Calculated properties

| crystal | case | functional | remark | bond cleavage energy at 0 K [eV] |
|---|---|---|---|---|
| gas-phase dissociation Mg(OH)(OtBu) → Mg(OtBu) + OH | - | CCSD(T)//ωB97X-D3(BJ) | not checked against measurements | 4.70 |
| gas-phase dissociation Sn(Me-amd)2 → Sn(Me-amd) + Me-amd | Me-amd: N,N'-dimethylacetamidinato | r²SCAN-D4//ωB97X-D3(BJ) | not checked against measurements | 2.92 |
| W(CO)4·THF(g) → W(CO)4(g) + THF(g) | thf: tetrahydrofuran | PBE0-D3(BJ)//ωB97X-D3(BJ) | not checked against measurements | 1.53 |
| the gas-phase dissociation Pt(MeCp)HMe2 → PtHMe2 + MeCp | - | B2GP-PLYP-D3(BJ)//ωB97X-D3(BJ) | not checked against measurements | 3.64 |
| the gas-phase dissociation SnH3(hmds) → SnH2(hmds) + H | hmds: bis(trimethylsilyl)amido | r²SCAN-D4//ωB97X-D3(BJ) | not checked against measurements | 2.97 |
| gas-phase dissociation Zr(NMe2)3(O2CH) → Zr(NMe2)3 + O2CH | - | PBE0-D3(BJ)//ωB97X-D3(BJ) | not checked against measurements | 5.45 |
| gas-phase dissociation IrCp(vtms) → IrCp + SiMe3(vinyl) | vtms: vinyltrimethylsilane | PBE0-D3(BJ)//ωB97X-D3(BJ) | not checked against measurements | 3.55 |
| gas-phase dissociation Cu(nacnac)(C2H4) → Cu(C2H4) + nacnac | nacnac: N,N'-dimethyl-2,4-pentanediiminato | B2GP-PLYP-D3(BJ)//ωB97X-D3(BJ) | not checked against measurements; spin-contaminated | 5.11 |
| the gas-phase dissociation Nb(SiMe3)Cl4 → Nb(SiMe3)Cl3 + Cl | - | PBE0-D3(BJ)//ωB97X-D3(BJ) | not checked against measurements | 3.36 |
| gas-phase dissociation MnCp(CO)2(PH3) → MnCp(CO)(PH3) + CO | - | ωB97M-V//ωB97X-D3(BJ) | not checked against measurements; the double hybrid and the other functionals disagree; a ground state's spin is unsure | 1.70 |
| gas-phase dissociation Hf(allyl)(NMe2)3 → Hf(NMe2)3 + allyl | - | PBE0-D3(BJ)//ωB97X-D3(BJ) | not checked against measurements | 2.86 |
| gas-phase dissociation Ti(NMe2)3(OSiH3) → Ti(NMe2)3 + SiH3O | - | PBE0-D3(BJ)//ωB97X-D3(BJ) | not checked against measurements | 5.21 |